Simulation summary

Compound; Symmetry; Functional; Remark; Highest Γ-point phonon frequency [cm⁻¹]
Mg2NbIn; P4/mmm, tetragonal; PBEsol; without LO-TO splitting; 301